Na2S2O7 (sodium pyrosulfate) [P-1], holes by r2SCAN + SOC (remark: The holes are so heavy that they may hop rather than move in bands, which the calculation assumes) => thermoelectric power (TEP) at 600 K with doping of 1e+18 per cubic centimetre 778 μV K⁻¹, thermoelectric power (TEP) at 600 K with doping of 1e+19 per cubic centimetre 580 μV K⁻¹, thermoelectric power (TEP) at 600 K with doping of 1e+20 per cubic centimetre 381 μV K⁻¹, thermoelectric power (TEP) at 600 K with doping of 1e+21 per cubic centimetre 182 μV K⁻¹
RbLu(SO4)2 [P2/c], holes by r2SCAN + SOC (remark: The holes are so heavy that they may hop rather than move in bands, which the calculation assumes) => thermoelectric power (TEP) at 600 K with doping of 1e+18 per cubic centimetre 854 μV K⁻¹, thermoelectric power (TEP) at 600 K with doping of 1e+19 per cubic centimetre 656 μV K⁻¹, thermoelectric power (TEP) at 600 K with doping of 1e+20 per cubic centimetre 458 μV K⁻¹, thermoelectric power (TEP) at 600 K with doping of 1e+21 per cubic centimetre 260 μV K⁻¹
Cu2CdSiTe2S2 [C2], holes by r2SCAN + SOC (remark: The undoped crystal's own electrons and holes change the coefficient by 10 μV/K or more up to 10¹⁸ per cm³ at 900 K, and the second set's often at heavier doping and lower temperature too. Those values hang on the gap, and on giving electrons and holes the same relaxation time. r2SCAN usually makes a gap too narrow. HSE06 gives these bands a gap of 1.55 eV) => thermoelectric power (TEP) at 600 K with doping of 1e+18 per cubic centimetre 599 μV K⁻¹, thermoelectric power (TEP) at 600 K with doping of 1e+19 per cubic centimetre 405 μV K⁻¹, thermoelectric power (TEP) at 600 K with doping of 1e+20 per cubic centimetre 240 μV K⁻¹, thermoelectric power (TEP) at 600 K with doping of 1e+21 per cubic centimetre 127 μV K⁻¹
Bi4V2O11 [P-1], electrons by r2SCAN + SOC => thermoelectric power (TEP) at 600 K with doping of 1e+18 per cubic centimetre -677 μV K⁻¹, thermoelectric power (TEP) at 600 K with doping of 1e+19 per cubic centimetre -479 μV K⁻¹, thermoelectric power (TEP) at 600 K with doping of 1e+20 per cubic centimetre -285 μV K⁻¹, thermoelectric power (TEP) at 600 K with doping of 1e+21 per cubic centimetre -104 μV K⁻¹
Te4O9 [R-3], holes by r2SCAN + SOC => thermoelectric power (TEP) at 600 K with doping of 1e+18 per cubic centimetre 779 μV K⁻¹, thermoelectric power (TEP) at 600 K with doping of 1e+19 per cubic centimetre 581 μV K⁻¹, thermoelectric power (TEP) at 600 K with doping of 1e+20 per cubic centimetre 382 μV K⁻¹, thermoelectric power (TEP) at 600 K with doping of 1e+21 per cubic centimetre 186 μV K⁻¹
alpha-gold monoselenide, holes by r2SCAN + SOC (remark: The undoped crystal's own electrons and holes change the coefficient by 10 μV/K or more up to 10²¹ per cm³ at 300 K, up to 10²¹ at 600 K and up to 10²¹ at 900 K, and the second set's often at heavier doping and lower temperature too. Those values, of which some even have their sign reversed, hang on the overlap, and on giving electrons and holes the same relaxation time. r2SCAN can close a real gap. HSE06 gives these bands no gap) => thermoelectric power (TEP) at 600 K with doping of 1e+18 per cubic centimetre -12 μV K⁻¹, thermoelectric power (TEP) at 600 K with doping of 1e+19 per cubic centimetre -12 μV K⁻¹, thermoelectric power (TEP) at 600 K with doping of 1e+20 per cubic centimetre -11 μV K⁻¹, thermoelectric power (TEP) at 600 K with doping of 1e+21 per cubic centimetre 6 μV K⁻¹
NdPdAs [P63/mmc], holes by r2SCAN + SOC (remark: The undoped crystal's own electrons and holes change the coefficient by 10 μV/K or more up to 10²⁰ per cm³ at 300 K, up to 10²¹ at 600 K and up to 10²¹ at 900 K, and the second set's often at heavier doping and lower temperature too. Those values, of which some even have their sign reversed, hang on the overlap, and on giving electrons and holes the same relaxation time. r2SCAN can close a real gap. In the DFT code and without spin-orbit coupling, HSE06 gives these bands no gap) => thermoelectric power (TEP) at 600 K with doping of 1e+18 per cubic centimetre -13 μV K⁻¹, thermoelectric power (TEP) at 600 K with doping of 1e+19 per cubic centimetre -13 μV K⁻¹, thermoelectric power (TEP) at 600 K with doping of 1e+20 per cubic centimetre -10 μV K⁻¹, thermoelectric power (TEP) at 600 K with doping of 1e+21 per cubic centimetre 15 μV K⁻¹
HoB4 [P4/mbm], electrons by r2SCAN + SOC (remark: The undoped crystal's own electrons and holes change the coefficient by 10 μV/K or more up to 10²¹ per cm³ at 300 K, up to 10²¹ at 600 K and up to 10²¹ at 900 K, and the second set's often at heavier doping and lower temperature too. Those values, of which some even have their sign reversed, hang on the overlap, and on giving electrons and holes the same relaxation time. r2SCAN can close a real gap) => thermoelectric power (TEP) at 600 K with doping of 1e+18 per cubic centimetre 2 μV K⁻¹, thermoelectric power (TEP) at 600 K with doping of 1e+19 per cubic centimetre 2 μV K⁻¹, thermoelectric power (TEP) at 600 K with doping of 1e+20 per cubic centimetre 1 μV K⁻¹, thermoelectric power (TEP) at 600 K with doping of 1e+21 per cubic centimetre -6 μV K⁻¹
Lu2Ge2O7 (lutetium pyrogermanate) [P41212], free carriers (electrons) by r2SCAN + SOC => thermoelectric power (TEP) at 600 K with doping of 1e+18 per cubic centimetre -472 μV K⁻¹, thermoelectric power (TEP) at 600 K with doping of 1e+19 per cubic centimetre -277 μV K⁻¹, thermoelectric power (TEP) at 600 K with doping of 1e+20 per cubic centimetre -110 μV K⁻¹
Ba2SrTi3O9 [Cmm2], holes by r2SCAN + SOC => thermoelectric power (TEP) at 600 K with doping of 1e+18 per cubic centimetre 721 μV K⁻¹, thermoelectric power (TEP) at 600 K with doping of 1e+19 per cubic centimetre 523 μV K⁻¹, thermoelectric power (TEP) at 600 K with doping of 1e+20 per cubic centimetre 326 μV K⁻¹, thermoelectric power (TEP) at 600 K with doping of 1e+21 per cubic centimetre 143 μV K⁻¹
Ba2TiS4 [P21/m], holes by HSE06 + SOC => thermoelectric power (TEP) at 600 K with doping of 1e+18 per cubic centimetre 706 μV K⁻¹, thermoelectric power (TEP) at 600 K with doping of 1e+19 per cubic centimetre 507 μV K⁻¹, thermoelectric power (TEP) at 600 K with doping of 1e+20 per cubic centimetre 309 μV K⁻¹, thermoelectric power (TEP) at 600 K with doping of 1e+21 per cubic centimetre 114 μV K⁻¹
NdCdGa [P-62m], holes by HSE06 hybrid DFT => thermoelectric power (TEP) at 600 K with doping of 1e+18 per cubic centimetre -23 μV K⁻¹, thermoelectric power (TEP) at 600 K with doping of 1e+19 per cubic centimetre -23 μV K⁻¹, thermoelectric power (TEP) at 600 K with doping of 1e+20 per cubic centimetre -22 μV K⁻¹, thermoelectric power (TEP) at 600 K with doping of 1e+21 per cubic centimetre 32 μV K⁻¹